crystal, symmetry, system, functional, remark, result, experimental value
ilmenite-type cadmium metastannate, -, -, HSE, -, calculated widest gap near the Fermi level 2.792 eV; calculated gap between filled and empty levels 2.792 eV, band gap = 3.07 eV (ilmenite)
wurtzite-stannite CZTS, -, "point defect Te_S (site 1 of 3), site fraction 1/16", GGA-PBEsol, -, substitution energy 1.01 eV, -
Ir₅TiSc₄, P4/mmm, -, r²SCAN, -, lattice constant a 3.117 Å; lattice constant c 16.75 Å; density 12.13 g/cm³; mean distance to the nearest neighbour 2.736 Å; shortest distance between two atoms 2.674 Å, -
Bi₂CdK₂Rb₂, R-3m, "point defect Tl_Cd, site fraction 1/4", PET-MAD-S 1.6 (machine-learned potential), -, substitution energy 0.67 eV, -
Zn₂Ag₅Ca₂, P4/mmm, "neutral point defect Zn_Ca (12-fold site), 36-atom supercell, elemental reference states", r²SCAN+SOC, doubtful: it includes the strain energy of another functional's geometry, formation energy 0.67 eV, -
NbTa₂Hf₃C₆, P-1, -, r²SCAN+D3(BJ)-ATM, -, density of states within about 0.4 eV of the Fermi level 0.262 states/eV per atom, -
VTi₄O₈, C2/m, "neutral point defect Va_O (next to 2 Ti and 1 V), simulation box of 26 atoms", GAM, -, density of states within about 0.4 eV of the Fermi level 0.431 states/eV per atom; spin polarisation near the Fermi level 12.69 %; net spin moment of the cell 4.677 μB; largest spin moment on one atom 2.003 μB, -
In₈P₃Sb₅, Cm, -, PET-MAD-S 1.6+D3(BJ) (machine-learned potential), -, volume 30.7 Å³/atom, -
ZrTaTiWC4, Cm, -, HISS, -, volume 10.8 Å³/atom, -
(100) Ni₂CoMo₃Si₃ surface, Imm2, 3.7 Å thick film, HSE, doubtful: it includes the strain energy of another functional's geometry, surface energy 1.77 J/m2, -
tetratantalum hafnium pentacarbide (HfTa₄C₅), I4/m, "(001) surface, 8.9 Å thick film", HSE, -, calculated band gap 0.00 eV, -
GeBi₂Sb₂Te₇, P-3m1, "point defect Br_Te (next to 3 Sb), site fraction 1/21", rev-vdW-DF2, -, lattice constant a 4.384 Å; lattice constant c 23.39 Å; mean distance from the doped site to its 3 nearest neighbours 3.115 Å; change in volume per atom 0.396 %, -